DFT results

When rhombohedral WSSe (space group R3m) (at 2 GPa) is calculated with PBE+D3(BJ), the lowest optical phonon at the zone centre (negative if imaginary) is 204.6 cm⁻¹, the mean electronic relative permittivity is 13.21 and the long-wavelength refractive index (mean over directions) is 3.635. We ran Stillinger-Weber (force field) on Zn2SSe (space group P-4m2) (+1.5% biaxial strain in the (001) plane, other dimensions held) and found that its lowest optical phonon at the zone centre (negative if imaginary) is 138.2 cm⁻¹. When rhombohedral PbSiP₂ (space group R3m) (at 4 GPa) is calculated with PET-OMAD-S+D3(BJ) (machine-learned potential), the lowest optical phonon at the zone centre (negative if imaginary) is 30.57 cm⁻¹. We ran MEAM (force field) on orthorhombic Co₃Fe₂Ni (space group Pmm2) and found that its lowest optical phonon at the zone centre (negative if imaginary) is 64.07 cm⁻¹.